Relaxed structures from a DFT study of these cases:
- an O vacancy with added NH near the interface of orthorhombic HfO2(100) on amorphous SiO2
- an O vacancy near the interface of orthorhombic HfO2(100) on amorphous SiO2

They can include metastable forms and reference structures, such as a clean host or a free molecule. Learned potentials proposed many of the starting structures, and made any amorphous part.

A periodic cell (HHf50NO173Si37, charge +3, net moment 1 μB), relaxed in r2SCAN:
262
Lattice="11.2608 0 0 0.0512 11.2991 0 0 0 25.829" pbc="T T T"
O 9.622 7.962 0
O 11.157 10.224 0.025
O 6.704 1.052 0.138
O 2.838 6.011 0.161
O 4.917 7.649 0.196
O 9.263 1.868 0.29
O 0.305 6.731 0.329
O 7.22 8.822 0.263
O 2.441 10.908 0.385
O 4.833 4.096 0.45
Hf 2.424 1.819 0.909
Hf 9.073 4.075 0.922
Hf 1.068 4.918 0.902
Hf 3.532 9.273 1.049
Hf 4.609 5.87 1.225
Hf 11.246 8.56 1.153
Hf 6.808 10.665 1.236
Hf 5.89 2.75 1.345
Hf 10.433 0.586 1.417
Hf 8.189 7.355 1.381
O 4.233 1.544 1.785
O 10.865 3.648 1.838
O 8.763 10.665 1.754
O 6.542 6.141 1.866
O 1.84 8.394 1.89
O 7.694 3.279 2.418
O 2.035 3.368 2.423
O 5.334 10.032 2.406
O 0.957 1.059 2.468
O 9.901 7.866 2.535
O 8.864 5.55 2.561
O 4.158 7.862 2.619
O 6.492 0.977 2.726
O 3.287 5.54 2.663
O 11.007 10.159 2.678
O 0.746 6.057 2.949
O 7.491 8.583 3.002
O 9.785 1.571 3.136
O 5.324 3.88 3.08
O 3.023 10.631 3.052
Hf 4.606 0.474 3.576
Hf 0.285 2.795 3.581
Hf 7.037 5.045 3.601
Hf 2.421 7.262 3.563
Hf 9.246 9.62 3.676
Hf 5.631 8.525 3.921
Hf 7.943 1.761 3.996
Hf 3.436 4.007 3.97
Hf 10.276 6.239 3.967
Hf 1.265 10.801 3.969
O 3.477 1.9 4.477
O 10.309 4.167 4.522
O 5.811 6.454 4.468
O 1.248 8.701 4.499
O 8.087 11.005 4.548
O 9.547 8.033 5.024
O 5.053 10.279 5.025
O 0.512 1.251 5.076
O 7.3 3.506 5.059
O 2.748 5.76 5.093
O 1.674 3.495 5.193
O 8.434 5.764 5.174
O 3.928 8.013 5.22
O 6.167 1.243 5.303
O 10.674 10.299 5.289
O 4.663 4.19 5.724
O 0.155 6.452 5.733
O 6.924 8.75 5.684
O 9.132 1.949 5.812
O 2.432 10.989 5.759
Hf 2.308 1.75 6.241
Hf 9.09 4.023 6.225
Hf 4.578 6.276 6.199
Hf 0.09 8.545 6.225
Hf 6.847 10.798 6.24
Hf 8.103 7.356 6.516
Hf 10.344 0.563 6.625
Hf 5.863 2.816 6.597
Hf 1.383 5.067 6.586
Hf 3.65 9.591 6.561
O 6.409 6.167 7.098
O 1.928 8.435 7.104
O 4.14 1.666 7.168
O 10.898 3.89 7.188
O 8.644 10.734 7.221
O 3.172 5.586 7.642
O 9.867 7.894 7.602
O 0.858 1.079 7.71
O 7.645 3.374 7.721
O 5.411 10.141 7.652
O 2.008 3.328 7.845
O 8.77 5.606 7.775
O 4.297 7.888 7.817
O 11.022 10.128 7.891
O 6.521 1.089 7.957
O 0.793 6.179 8.348
O 7.518 8.459 8.323
O 5.305 3.893 8.392
O 3.078 10.668 8.394
O 9.751 1.649 8.555
Hf 6.942 5.17 8.838
Hf 2.528 7.371 8.788
Hf 4.728 0.56 8.892
Hf 0.198 2.822 8.878
Hf 9.208 9.619 8.858
Hf 10.178 6.309 9.074
Hf 3.485 3.978 9.179
Hf 5.697 8.608 9.223
Hf 1.255 10.77 9.214
Hf 7.84 1.94 9.303
O 5.676 6.517 9.687
O 1.285 8.707 9.659
O 3.551 1.921 9.825
O 10.327 4.268 9.842
O 9.601 8.022 10.139
O 8.331 11.203 10.104
O 2.751 5.75 10.154
O 8.392 5.888 10.337
O 5.208 10.37 10.295
O 0.533 1.219 10.377
O 7.208 3.701 10.412
O 1.676 3.436 10.461
O 3.89 8.103 10.517
O 10.753 10.228 10.486
O 6.153 1.378 10.59
O 7.079 8.938 10.864
O 4.549 4.216 11.045
O 11.282 6.452 11.012
O 2.498 10.927 11.072
O 8.954 2.216 11.185
Hf 10.002 0.579 11.405
Hf 4.45 6.312 11.412
Hf 0.143 8.454 11.365
Hf 2.367 1.626 11.482
Hf 8.996 4.262 11.493
Hf 1.312 5.087 11.52
Hf 6.754 10.886 11.575
Hf 8.197 7.491 11.72
Hf 5.901 3.023 12.102
O 6.364 6.333 12.128
Hf 3.454 9.47 12.207
O 1.804 8.383 12.29
O 10.899 3.88 12.389
O 2.707 6.004 12.69
O 9.785 8.363 12.723
O 3.93 1.451 12.754
O 8.983 10.759 12.768
O 8.841 5.83 12.947
O 5.182 10.459 13.032
O 11.075 0.865 13.123
O 6.421 1.227 13.125
N 1.115 0.996 13.209
O 1.987 3.532 13.237
O 7.504 3.851 13.185
O 4.583 7.677 13.17
O 7.246 8.322 13.39
Si 6.106 7.228 13.535
O 4.729 3.761 13.618
Si 5.004 0.647 13.73
Si 0.411 3.893 13.803
Si 9.697 9.636 13.776
O 0.622 5.504 14.011
O 2.705 10.053 14.002
Si 7.871 5.184 14.134
O 0.059 9.654 14.095
H 1.392 0.811 14.178
Si 2.107 6.234 14.231
Si 3.321 3.763 14.354
O 6.568 6.076 14.606
O 1.864 7.657 14.839
Si 1.532 9.26 14.773
O 11.107 2.933 14.876
O 2.994 5.189 15.082
O 8.858 9.598 15.128
O 4.815 0.869 15.323
O 2.926 2.563 15.369
O 8.794 5.045 15.444
O 0.302 0.522 15.935
Si 10.988 1.992 16.191
Si 4.125 2 16.321
O 9.564 7.444 16.383
O 1.456 9.603 16.355
O 9.421 1.849 16.5
O 5.02 3.352 16.514
Si 9.057 8.976 16.619
Si 9.402 5.871 16.733
Si 0.409 10.61 17.046
O 10.788 5.124 17.114
O 0.549 2.747 17.344
O 7.442 3.293 17.295
O 10.237 9.871 17.288
O 7.653 9.06 17.434
O 3.661 1.507 17.789
Si 8.615 2.344 17.817
Si 5.98 3.756 17.765
O 8.54 5.745 18.063
Si 11.041 3.906 18.179
O 6.017 5.315 18.212
O 0.884 11.29 18.426
O 7.993 1.067 18.561
O 9.663 3.214 18.709
Si 6.986 8.943 18.936
O 5.525 2.832 19.002
Si 7.298 5.914 19.059
O 5.367 9.046 19.154
Si 4.221 1.923 19.291
O 0.712 4.345 19.378
O 7.299 7.46 19.471
O 1.262 6.929 19.681
O 7.686 10.077 19.841
O 9.953 0.04 19.93
Si 8.375 0.205 19.877
Si 0.28 10.953 19.901
O 0.428 9.366 20.025
O 4.678 0.595 20.06
O 3.261 2.73 20.334
O 7.485 5.06 20.41
Si 1.185 5.477 20.392
O 2.985 8.829 20.407
Si 1.468 8.278 20.558
Si 4.594 8.817 20.585
O 2.655 5.172 20.952
O 0.96 0.452 21.083
O 7.97 1.051 21.165
O 5.096 4.365 21.186
O 5.06 7.451 21.323
Si 3.575 3.944 21.404
Si 4.672 0.227 21.647
O 5.046 9.956 21.65
Si 6.588 4.653 21.695
O 0.168 5.536 21.651
O 1.004 7.978 22.089
O 3.246 0.486 22.303
O 7.225 3.328 22.336
Si 7.226 1.726 22.39
Si 1.672 0.674 22.5
O 5.733 1.12 22.476
O 6.478 5.835 22.798
Si 0.406 6.642 22.807
Si 5.408 7.048 22.85
O 3.383 3.673 22.998
O 1.375 2.143 23.121
O 1.242 10.89 23.627
O 8.072 1.377 23.739
O 4.057 6.679 23.651
O 10.304 6.754 23.658
O 6.117 8.261 23.69
O 1.564 6.223 23.843
Si 2.516 2.838 24.078
Si 2.781 6.948 24.631
O 3.317 1.725 24.925
Si 7.899 1.89 25.23
Si 10.116 6.407 25.235
O 2.605 8.474 25.153
Si 5.851 8.686 25.2
Si 1.146 11.061 25.21
O 1.879 3.559 25.453
O 10.619 4.747 25.481
O 7.405 3.388 25.613
O 5.183 10.104 25.622
O 0.592 1.226 25.762
O 8.581 5.858 25.798

A periodic cell (HHf50NO173Si37, charge +2), relaxed in r2SCAN:
262
Lattice="11.2608 0 0 0.0512 11.2991 0 0 0 25.829" pbc="T T T"
O 9.628 7.989 0.011
O 11.157 10.238 0.023
O 6.7 1.084 0.132
O 2.854 6.023 0.169
O 4.918 7.654 0.213
O 9.263 1.908 0.307
O 0.316 6.762 0.335
O 7.221 8.842 0.278
O 4.837 4.129 0.434
O 2.441 10.923 0.387
Hf 2.411 1.841 0.925
Hf 9.07 4.115 0.936
Hf 1.075 4.949 0.915
Hf 3.536 9.293 1.068
Hf 11.248 8.587 1.17
Hf 6.802 10.695 1.238
Hf 5.882 2.785 1.346
Hf 4.612 5.88 1.261
Hf 10.43 0.611 1.419
Hf 8.192 7.384 1.401
O 4.226 1.583 1.786
O 10.863 3.686 1.836
O 8.754 10.692 1.752
O 6.546 6.175 1.872
O 1.845 8.422 1.899
O 0.952 1.09 2.45
O 7.68 3.319 2.418
O 2.026 3.397 2.429
O 5.337 10.057 2.412
O 8.861 5.585 2.574
O 4.155 7.892 2.646
O 9.9 7.902 2.551
O 6.479 1.015 2.716
O 3.254 5.571 2.67
O 11.003 10.19 2.671
O 0.736 6.097 2.954
O 7.487 8.602 3.023
O 3.027 10.667 3.037
O 9.775 1.608 3.122
O 5.305 3.952 3.058
Hf 4.606 0.509 3.588
Hf 0.273 2.834 3.587
Hf 7.032 5.088 3.622
Hf 2.417 7.292 3.59
Hf 9.239 9.659 3.69
Hf 7.929 1.807 3.995
Hf 3.426 4.047 3.992
Hf 10.275 6.275 3.989
Hf 5.631 8.554 3.953
Hf 1.268 10.832 3.965
O 3.481 1.942 4.472
O 10.307 4.21 4.519
O 5.8 6.489 4.482
O 1.254 8.74 4.513
O 8.061 11.045 4.533
O 0.514 1.281 5.029
O 9.533 8.072 5.045
O 5.043 10.315 5.041
O 7.281 3.55 5.054
O 2.739 5.796 5.108
O 1.672 3.528 5.211
O 8.435 5.801 5.196
O 6.143 1.292 5.296
O 3.921 8.047 5.255
O 10.668 10.336 5.252
O 4.65 4.234 5.727
O 0.164 6.5 5.734
O 6.91 8.783 5.714
O 2.444 11.026 5.741
O 9.126 2.007 5.767
Hf 2.302 1.785 6.249
Hf 4.561 6.309 6.241
Hf 0.072 8.592 6.234
Hf 6.826 10.852 6.248
Hf 9.083 4.066 6.253
Hf 10.335 0.623 6.582
Hf 5.852 2.867 6.624
Hf 1.363 5.101 6.616
Hf 8.097 7.384 6.553
Hf 3.642 9.632 6.601
O 6.405 6.193 7.106
O 4.117 1.722 7.206
O 10.899 3.939 7.173
O 1.898 8.525 7.163
O 8.641 10.777 7.163
O 0.839 1.123 7.607
O 9.862 7.926 7.634
O 7.624 3.418 7.701
O 3.145 5.627 7.666
O 5.415 10.191 7.7
O 8.774 5.652 7.816
O 11.006 10.154 7.816
O 6.505 1.145 7.926
O 1.994 3.363 7.906
O 4.261 7.931 7.854
O 0.767 6.237 8.34
O 9.749 1.717 8.439
O 5.262 3.938 8.414
O 7.509 8.492 8.355
O 3.078 10.769 8.377
Hf 2.48 7.376 8.832
Hf 9.184 9.695 8.827
Hf 4.726 0.64 8.915
Hf 0.195 2.87 8.913
Hf 6.94 5.19 8.862
Hf 1.223 10.809 9.116
Hf 10.181 6.396 9.155
Hf 5.697 8.645 9.245
Hf 7.902 1.906 9.287
Hf 3.436 4.016 9.288
O 5.693 6.586 9.673
O 1.279 8.74 9.763
O 10.349 4.359 9.859
O 8.176 11.169 9.921
O 3.546 1.945 9.97
O 0.602 1.227 10.142
O 2.741 5.787 10.211
O 9.584 8.135 10.229
O 10.653 10.343 10.344
O 7.29 3.684 10.373
O 8.399 5.931 10.361
O 4.999 10.409 10.37
O 3.842 8.148 10.527
O 6.164 1.423 10.564
O 1.624 3.495 10.578
O 4.647 4.277 11.035
O 0.13 6.626 11.027
O 6.929 8.919 10.957
O 2.274 10.853 11.031
O 9.101 2.169 11.13
Hf 4.465 6.346 11.41
Hf 0.051 8.689 11.398
Hf 2.182 1.574 11.481
Hf 9.015 4.235 11.475
Hf 6.803 10.937 11.624
Hf 9.991 0.444 11.67
Hf 1.219 5.183 11.778
Hf 8.159 7.49 11.788
Hf 3.673 9.672 11.928
Hf 5.931 3.027 12.036
O 6.371 6.27 12.136
O 10.841 3.89 12.455
O 1.949 8.575 12.591
O 8.492 11.01 12.578
O 2.95 5.85 12.738
N 0.329 1.325 12.808
O 9.81 8.106 12.812
O 3.482 0.791 12.902
O 8.779 5.744 12.943
O 10.948 10.184 12.937
O 6.127 1.233 13.058
O 4.63 7.693 13.117
O 5.246 10.301 13.125
O 1.941 3.276 13.207
O 7.481 3.745 13.191
H 0.576 0.636 13.519
Si 0.315 2.877 13.466
O 4.544 3.295 13.512
O 7.289 8.18 13.521
Si 6.091 7.147 13.558
O 0.788 5.768 13.734
O 2.268 9.545 13.682
Si 4.852 0.5 13.755
Si 10.189 9.172 13.982
Si 7.831 5.094 14.124
Si 3.196 3.446 14.342
Si 2.271 6.037 14.258
O 6.474 5.922 14.591
O 0.154 8.48 14.795
O 11.094 2.876 14.961
O 2.968 4.849 15.094
O 2.524 7.365 15.136
Si 1.696 8.726 15.087
O 9.113 9.581 15.099
O 4.775 0.671 15.371
O 2.84 2.29 15.419
O 8.732 4.964 15.448
O 0.366 0.393 15.906
Si 11.022 1.862 16.221
Si 4.089 1.819 16.347
O 9.472 7.349 16.436
O 1.83 9.627 16.404
O 4.991 3.177 16.484
O 9.463 1.639 16.565
Si 9.182 8.938 16.613
Si 9.385 5.76 16.718
Si 0.6 10.52 17.038
O 10.783 5.022 17.085
O 7.431 3.127 17.234
O 10.49 9.67 17.278
O 0.543 2.623 17.403
O 7.79 9.181 17.431
Si 5.977 3.628 17.7
O 3.662 1.377 17.843
Si 8.611 2.217 17.818
O 6.029 5.199 18.117
O 8.564 5.564 18.07
Si 11.017 3.821 18.17
O 1.027 11.222 18.421
O 7.955 0.993 18.629
O 9.636 3.124 18.697
Si 7.071 8.935 18.901
O 5.52 2.777 18.989
Si 7.284 5.827 18.983
O 5.455 9.077 19.166
Si 4.234 1.858 19.313
O 7.304 7.397 19.284
O 0.645 4.31 19.388
O 1.259 6.895 19.676
O 10.031 0.03 19.825
Si 8.443 0.131 19.908
O 7.804 9.972 19.903
Si 0.359 10.931 19.882
O 4.723 0.556 20.105
O 0.495 9.348 20.052
O 3.265 2.669 20.347
O 7.437 5.069 20.39
Si 1.156 5.44 20.385
O 3.053 8.748 20.365
Si 1.525 8.235 20.554
Si 4.662 8.791 20.579
O 2.632 5.115 20.92
O 1 0.445 21.078
O 8.082 0.938 21.236
O 5.077 4.334 21.174
O 5.154 7.43 21.314
Si 3.561 3.905 21.398
Si 4.702 0.19 21.688
Si 6.57 4.618 21.674
O 0.169 5.529 21.666
O 5.045 9.914 21.687
O 1.075 7.946 22.089
O 3.277 0.481 22.334
O 7.238 3.276 22.251
Si 7.281 1.68 22.392
Si 1.697 0.671 22.508
O 5.796 1.056 22.5
O 6.468 5.77 22.813
Si 0.435 6.635 22.82
Si 5.438 7.022 22.86
O 3.379 3.672 22.999
O 1.386 2.142 23.114
O 4.059 6.699 23.631
O 1.25 10.892 23.629
O 10.333 6.789 23.666
O 6.155 8.22 23.717
O 8.114 1.409 23.761
O 1.583 6.209 23.862
Si 2.511 2.846 24.089
Si 2.798 6.958 24.641
O 3.312 1.737 24.934
Si 7.904 1.925 25.246
Si 10.125 6.44 25.245
O 2.619 8.485 25.155
Si 5.858 8.683 25.215
Si 1.147 11.074 25.213
O 1.872 3.576 25.457
O 10.621 4.781 25.486
O 7.406 3.424 25.612
O 5.187 10.108 25.612
O 0.588 1.241 25.749
O 8.585 5.892 25.803

A periodic cell (HHf50NO173Si37), relaxed in r2SCAN:
262
Lattice="11.2608 0 0 0.0512 11.2991 0 0 0 25.829" pbc="T T T"
O 9.632 7.999 0.009
O 11.152 10.245 0.032
O 6.697 1.094 0.135
O 2.859 6.035 0.172
O 4.921 7.66 0.218
O 9.264 1.92 0.295
O 0.325 6.782 0.33
O 7.225 8.861 0.27
O 4.849 4.158 0.415
O 2.439 10.937 0.39
Hf 2.398 1.859 0.944
Hf 9.066 4.13 0.945
Hf 1.078 4.973 0.952
Hf 3.537 9.315 1.092
Hf 11.244 8.598 1.186
Hf 5.87 2.806 1.346
Hf 4.611 5.89 1.286
Hf 6.8 10.708 1.251
Hf 10.419 0.63 1.433
Hf 8.189 7.399 1.404
O 8.751 10.717 1.744
O 4.22 1.606 1.778
O 10.858 3.696 1.834
O 6.549 6.198 1.867
O 1.844 8.435 1.89
O 0.947 1.103 2.447
O 7.667 3.332 2.409
O 2.013 3.41 2.426
O 5.317 10.065 2.396
O 8.856 5.601 2.567
O 4.147 7.894 2.643
O 9.89 7.916 2.553
O 6.462 1.028 2.716
O 3.216 5.58 2.661
O 10.991 10.208 2.673
O 0.719 6.113 2.943
O 5.289 3.999 3.029
O 7.479 8.638 2.999
O 3.017 10.68 3.02
O 9.762 1.63 3.114
Hf 4.594 0.524 3.598
Hf 0.261 2.852 3.605
Hf 7.031 5.108 3.634
Hf 2.413 7.31 3.609
Hf 9.237 9.673 3.711
Hf 7.915 1.822 4.01
Hf 3.416 4.069 4.007
Hf 10.264 6.292 4.008
Hf 5.629 8.571 3.958
Hf 1.259 10.848 3.975
O 3.474 1.969 4.448
O 10.29 4.228 4.508
O 5.795 6.506 4.468
O 1.237 8.756 4.494
O 8.059 11.065 4.523
O 0.499 1.297 5.012
O 7.263 3.569 5.043
O 9.523 8.089 5.043
O 5.039 10.33 5.016
O 2.731 5.816 5.106
O 1.662 3.548 5.203
O 8.428 5.819 5.193
O 3.917 8.063 5.236
O 6.143 1.306 5.297
O 10.671 10.348 5.257
O 4.643 4.255 5.716
O 0.164 6.518 5.723
O 6.908 8.8 5.686
O 2.447 11.05 5.718
O 9.114 2.028 5.755
Hf 2.288 1.805 6.261
Hf 9.063 4.083 6.271
Hf 4.553 6.335 6.258
Hf 0.071 8.608 6.257
Hf 6.819 10.867 6.271
Hf 10.312 0.639 6.603
Hf 5.823 2.877 6.645
Hf 1.359 5.122 6.64
Hf 8.082 7.413 6.578
Hf 3.635 9.652 6.602
O 6.393 6.208 7.096
O 1.912 8.52 7.119
O 4.104 1.732 7.169
O 10.889 3.966 7.151
O 8.634 10.783 7.156
O 0.829 1.135 7.575
O 9.863 7.932 7.618
O 5.394 10.207 7.647
O 7.601 3.436 7.693
O 3.147 5.647 7.669
O 8.742 5.668 7.811
O 4.272 7.948 7.831
O 10.985 10.182 7.827
O 6.485 1.165 7.938
O 1.982 3.386 7.897
O 0.769 6.237 8.337
O 7.5 8.527 8.332
O 9.728 1.748 8.411
O 5.235 3.942 8.417
O 3.064 10.771 8.372
Hf 2.517 7.387 8.846
Hf 0.185 2.885 8.918
Hf 6.914 5.21 8.888
Hf 9.181 9.711 8.876
Hf 4.708 0.654 8.951
Hf 10.169 6.392 9.143
Hf 1.217 10.791 9.139
Hf 7.88 1.945 9.305
Hf 3.412 4.003 9.341
Hf 5.677 8.693 9.272
O 1.217 8.715 9.623
O 5.674 6.59 9.668
O 10.266 4.335 9.8
O 3.497 1.96 9.94
O 8.211 11.228 9.901
O 0.587 1.219 10.069
O 2.722 5.813 10.241
O 9.575 8.125 10.196
O 5.123 10.444 10.26
O 7.264 3.728 10.387
O 8.378 5.967 10.373
O 10.678 10.315 10.405
O 3.867 8.179 10.507
O 6.156 1.468 10.595
O 1.579 3.528 10.59
O 6.987 8.94 10.934
O 4.634 4.297 11.044
O 11.274 6.526 11.002
O 9.083 2.234 11.101
O 2.24 10.804 11.1
Hf 4.449 6.391 11.416
Hf 0.178 8.574 11.373
Hf 2.101 1.548 11.542
Hf 9.022 4.289 11.475
Hf 9.983 0.518 11.603
Hf 6.75 10.952 11.641
Hf 8.213 7.559 11.797
Hf 1.248 5.229 11.855
Hf 5.905 3.061 12.087
O 6.375 6.36 12.128
O 1.845 8.232 12.287
Hf 3.382 9.508 12.258
O 10.817 3.983 12.507
O 8.502 11.046 12.528
N 0.313 1.365 12.666
O 3.029 5.805 12.813
O 9.89 8.264 12.825
O 3.506 1.011 12.907
O 8.792 5.838 12.967
O 6.129 1.277 13.103
O 4.622 7.746 13.133
O 11.027 10.33 13.089
O 5.2 10.365 13.066
O 1.911 3.334 13.223
O 7.483 3.825 13.192
Si 0.288 2.832 13.403
H 0.362 11.07 13.396
Si 6.104 7.23 13.541
O 7.299 8.269 13.513
O 4.562 3.424 13.578
Si 4.816 0.533 13.744
O 0.818 5.889 13.76
Si 7.831 5.169 14.121
Si 10.316 9.188 14.083
O 2.679 9.882 14.127
Si 2.304 6.13 14.302
Si 3.167 3.521 14.35
O 6.49 6.017 14.593
O 11.079 2.807 14.917
O 0.34 8.64 14.858
O 2.906 4.893 15.16
O 2.611 7.445 15.17
Si 1.926 8.912 15.161
O 9.181 9.56 15.152
O 4.774 0.701 15.373
O 2.846 2.351 15.434
O 8.709 4.998 15.464
O 0.391 0.319 15.944
Si 11.059 1.807 16.179
Si 4.091 1.847 16.332
O 5.022 3.184 16.512
O 9.53 7.345 16.473
O 9.497 1.596 16.558
Si 9.407 5.754 16.726
Si 9.214 8.927 16.664
O 1.845 9.546 16.67
O 10.795 4.992 17.069
Si 0.61 10.487 17.127
O 7.471 3.102 17.259
O 0.573 2.603 17.357
O 7.791 9.141 17.448
O 10.465 9.681 17.389
Si 6.015 3.605 17.717
O 3.67 1.405 17.842
Si 8.656 2.176 17.806
Si 11.051 3.786 18.137
O 6.074 5.175 18.143
O 8.61 5.564 18.102
O 0.896 0.002 18.485
O 8.001 0.947 18.614
O 9.681 3.081 18.69
Si 7.064 8.908 18.909
O 5.557 2.759 19.016
Si 7.321 5.809 19.005
O 5.447 9.047 19.164
Si 4.245 1.863 19.309
O 7.31 7.378 19.317
O 0.661 4.297 19.368
O 1.24 6.891 19.674
Si 8.412 0.113 19.932
O 7.768 9.957 19.921
Si 0.332 10.947 19.938
O 10.043 11.283 19.983
O 4.706 0.552 20.111
O 0.519 9.364 20.068
O 3.287 2.681 20.353
O 7.468 5.057 20.421
Si 1.15 5.43 20.373
O 3.057 8.72 20.375
Si 1.523 8.227 20.553
Si 4.662 8.779 20.582
O 2.628 5.12 20.915
O 0.978 0.476 21.118
O 7.984 0.956 21.217
O 5.077 4.374 21.174
O 5.167 7.429 21.325
Si 3.566 3.919 21.401
Si 4.68 0.188 21.693
Si 6.57 4.631 21.691
O 0.171 5.514 21.664
O 5.038 9.913 21.682
O 1.067 7.935 22.085
O 3.257 0.466 22.342
O 7.2 3.281 22.287
Si 7.235 1.683 22.411
Si 1.685 0.69 22.538
O 5.751 1.06 22.528
O 6.478 5.784 22.828
Si 0.44 6.621 22.822
Si 5.441 7.031 22.875
O 3.385 3.683 23.002
O 1.39 2.167 23.133
O 4.061 6.701 23.633
O 1.234 10.907 23.646
O 10.338 6.782 23.665
O 6.151 8.235 23.723
O 8.094 1.403 23.761
O 1.595 6.21 23.857
Si 2.517 2.87 24.11
Si 2.802 6.969 24.65
O 3.314 1.753 24.942
O 2.628 8.498 25.145
Si 7.899 1.934 25.249
Si 5.852 8.696 25.225
Si 1.14 11.086 25.233
Si 10.131 6.449 25.253
O 1.876 3.597 25.471
O 10.627 4.798 25.498
O 7.407 3.435 25.601
O 5.181 10.121 25.61
O 0.581 1.256 25.752
O 8.586 5.904 25.798
